Calculated properties

Task: estimate the r2SCAN+rVV10//rev-vdW-DF2 result for the surface reaction SiH3N(CH3)2* → N(CH3)2* + SiH3* on the Si termination of HfSi(210) indexed with b < c < a (remark: the same calculation in rev-vdW-DF2 missed its lab check).
Answer: Ea from the adsorbed reactant 0.63 eV and ETS relative to the gas-phase reactant -1.27 eV